Compound; Symmetry; Case; Functional; Result
CdGaSbS; R3m; -; HSE06 hybrid DFT; calculated VBM–CBM gap 0.88 eV
ZnGa2SnO6; R3; -; AM05; hole effective mass (harmonic mean over directions) 2.015 m_0
C10F8; P21/c; 0.5 GPa; PET-OMat-S+D3(BJ) (machine-learned potential); lowest q = 0 optical phonon frequency ν_opt (minus sign if imaginary) 12.61 cm-1
InGa3P4; P3m1; -3% equibiaxial strain in (10-10), other strain components zero; r²SCAN+rVV10; calculated VBM–CBM gap 1.07 eV